DFT results

formula	symmetry	system	functional	remark	result	experiment
barium silver vanadium sulfide (BaAg2VS4)	I222	(010) surface, 7.0 Å thick layer	HSE06 hybrid DFT	-	net moment 0.12 μB per atom	-
sodium lithium antimonide (NaLi2Sb)	Fm-3m	neutral Na-on-Li antisite defect (Na_Li), 32-atom cell, μ_i = μ_i(pure element)	MACE-MPA-0 (machine-learned potential)	-	defect formation energy 0.54 eV	-
Ni-Cu compound Ni5Cu4	I4/mmm	-	MEAM (force field)	-	volume 11.3 Å³ per atom	-
hafnium tantalum carbide (HfTa2C2)	Immm	neutral Ta-site vacancy (V_Ta), 35-atom cell, μ_i = μ_i(pure element)	DFT-LDA	doubtful: it includes the strain energy of another functional's geometry	defect formation energy 5.36 eV	-
Y2Sb	P4/nmm	(001) surface, 8.4 Å film	GGA-PBEsol	-	surface energy 0.91 J/m²	-
Fr2NbBr6	Fm-3m	(110) surface, 11.4 Å film	HISS	-	density of states within about 0.2 eV of the Fermi level 0.591 states/eV per atom	-
calcium indium tin telluride (CaIn2SnTe4)	P2/m	neutral native Sn interstitial (Sn_i), 32-atom cell, μ_i = μ_i(pure element)	PET-MAD-S 1.6 (machine-learned potential)	-	defect formation energy 1.15 eV	-
Zr-Nb-Mo compound ZrNb2Mo	P4/mmm	(110) surface, 4.6 Å thick layer	DFT-LDA	-	density of states within about 0.2 eV of the Fermi level 1.436 states/eV per atom	-
MgSiO3 post-perovskite	-	Re dopant on a Mg site (Re_Mg), Re doping level: 25%	HSE06 hybrid DFT	-	theoretical widest gap near the Fermi level 2.467 eV; theoretical gap between filled and empty levels 2.467 eV; net spin moment of the cell 1 μB	undoped MgSiO3 (enstatite, Pbca): band gap = 8.8 eV (300 K, normal-incidence specular reflectance)
Fe5Si	P4/mmm	(110) surface, 7.9 Å film	r2SCAN meta-GGA	-	surface energy 2.07 J/m²	-
InGa5As3Sb3	Pmm2	neutral As-site vacancy (V_As) (site 3 of 3), periodic cell with 24 atoms	HSE06 hybrid DFT	-	theoretical widest gap near the Fermi level 0.210 eV; theoretical gap between filled and empty levels 0.000 eV	-
Be2Zr	P6/mmm	(10-11) surface, 9.2 Å film	HISS	-	theoretical band gap 0.00 eV	-
titanium ruthenium nickel antimonide (Ti2RuNiSb2)	I-42d	-	TASK	-	mean electron mass 0.98 electron masses	-
calcium lanthanum thorium nitride (CaLa2ThN4)	I4/mmm	-	GGA-PBEsol	-	lowest optical phonon at the zone centre (negative if imaginary) 99.74 cm⁻¹	-
Si4C3Ge	Amm2	Sb dopant on a Ge site (Sb_Ge), site fraction 1/4	GGA-PBEsol	-	density of states within about 0.4 eV of the Fermi level 0.108 states/eV per atom	-
Fe-Co-Pt compound Fe6Co2Pt	Immm	-	HSE06 hybrid DFT	doubtful: it includes the strain energy of another functional's geometry	energy of formation -0.28 eV per atom	-
WV3SeTe7	R3m	-	HSE06 hybrid DFT	doubtful: the cells may be in different spin or electronic states, so their differences needn't come from the stated change	density of states within about 0.4 eV of the Fermi level 0.170 states/eV per atom; spin polarisation near the Fermi level 18.86 %; largest spin moment on one atom 1.467 μB	-
Cd3Zn3STe5	P1	neutral Te vacancy (site 5 of 5), 24-atom cell, from the pure elements	rev-vdW-DF2	doubtful: it includes the strain energy of another functional's geometry	defect formation energy 2.51 eV	-
Ga4TeS3	Cm	-	PET-OMAD-S+D3(BJ) (machine-learned potential)	-	lowest optical phonon at the zone centre (negative if imaginary) 40.37 cm⁻¹	-
RuRhCoAl	P3m1	(11-20) surface, 8.2 Å film	HSE06 hybrid DFT	-	theoretical band gap 0.00 eV	-
chalcopyrite ZnGeAs2	-	Ti dopant on a Ge site (Ti_Ge), site fraction 1/10	DD-r2SCANH	-	theoretical widest gap near the Fermi level 1.148 eV; theoretical gap between filled and empty levels 1.148 eV	undoped ZnGeAs2 (chalcopyrite, I-42d): band gap = 1.15 eV (at Γ)
KScSeTe(11-20)	R3m	8.2 Å thick layer	r2SCAN meta-GGA	-	electron affinity 2.87 eV	-
Zr4ZnInC2	P-6m2	(11-20) surface, 6.6 Å film	HSE06 hybrid DFT	doubtful: it includes the strain energy of another functional's geometry	surface energy 1.95 J/m²	-
lithium strontium tantalum oxide (LiSr3TaO6)	R-3c	neutral Ta-on-Li antisite defect (Ta_Li), periodic cell with 44 atoms	r2SCAN meta-GGA	-	net spin moment of the cell 1.998 μB; largest spin moment on one atom 0.896 μB	-
Ti-Co compound Ti5Co3	P4/mmm	Hf dopant on a Ti site (Hf_Ti) (site 1 of 3), site fraction 1/20	GGA-PBEsol	-	density of states within about 0.4 eV of the Fermi level 0.987 states/eV per atom; spin polarisation near the Fermi level 0.12 %; net spin moment of the cell 2.266 μB; largest spin moment on one atom 0.468 μB	-
In2S2Se	-	neutral S-site vacancy (V_S) in a sheet, periodic cell with 35 atoms	GGA-PBEsol	doubtful	work function 5.22 eV	-
SnGe4S2Te3	Cm	Se substituting for S (3-fold site), 1 in 6	HSE06 hybrid DFT	-	mean distance from the doped site to its 3 nearest neighbours 2.634 Å	-
strontium tin selenide (Sr2SnSe4)	Ama2	Bi dopant on a Se site (Bi_Se) (4-fold site), site fraction 1/16	WC	-	net spin moment of the cell 1 μB; largest spin moment on one atom 0.487 μB	-
Y-Sc-Cu-Ga compound YScCu2Ga2	P-3m1	Ti dopant on a Sc site (Ti_Sc), site fraction 1/6	GGA-PBEsol	-	substitution energy 0.57 eV	-
Cr-Ir-Rh compound CrIr2Rh	I4/mmm	neutral Cr-site vacancy (V_Cr), periodic cell with 32 atoms	r2SCAN meta-GGA	-	mean outward shift of the defect site's first shell of neighbours -0.019 Å; largest shift of a host atom 0.032 Å	-
lanthanum platinum gallium silicide (La2Pt4Ga3Si)	P-4m2	neutral La-on-Ga antisite defect (La_Ga) (4-fold site), periodic cell with 30 atoms	GGA-PBEsol	-	density of states within about 0.4 eV of the Fermi level 0.573 states/eV per atom	-
barium zinc titanium selenide (BaZnTiSe4)	P4/nbm	(101) surface, 9.6 Å thick layer	HSE06 hybrid DFT	-	theoretical band gap 2.44 eV	-